PtSn/InGaAs2(001) interface / r2SCAN with HSE06 band edges (remark: this method failed its lab check) / electron barrier height: -0.10 eV / hole barrier height: 0.62 eV
MnIr(101) (P4/mmm)/Mo2C(010) (Pbcn) interface / r2SCAN+rVV10 / work of separation per unit area: 4.74 J m-2 / shortest distance across the interface: 2.05 Å / work function difference (MnIr minus Mo2C): 0.62 eV